DFT results

Within HSE, double perovskite Y₂CoMnO₆ is found to have a calculated band gap of 2.63 eV.
Within SCAN, Ga4 Ge1 La1 Rh1 Si1 (P4mm) is found to have a calculated band gap of 0.00 eV.
Within SOGGA, Hf3 Mn1 Pd2 (P4mm) is found to have a calculated band gap of 0.00 eV.
a Co1 Rh1(110) slab (I4₁/amd) (film thickness 9.0 Å) was studied in HSE, where its calculated band gap equals 0.00 eV.
HfZrTiTe4Se2 (Cm) was studied in HSE06+D3(BJ), where its calculated band gap equals 0.00 eV.
Within GGA-PBEsol, C2 Cr2 Mn1 Re1 Sc4 Si4 (P1) is found to have a calculated band gap of 0.00 eV.
Within LDA, Ag2Te2S (C2/m) is found to have a calculated band gap of 0.00 eV.
Within GGA-PBEsol, an Al2 Mg1 Pt4 Y1(112̄0) slab (R3̄m) (film thickness 10.7 Å) is found to have a calculated band gap of 0.00 eV.